| formula | space group | system | functional | density of states within about 0.2 eV of the Fermi level [states/eV per atom] | spin polarisation near the Fermi level [%] | largest spin moment on one atom [μB] |
|---|---|---|---|---|---|---|
| As4CoMn | P2/m | -1% biaxial strain in the (001) plane | LDA | 0.469 | -51.72 | 0.556 |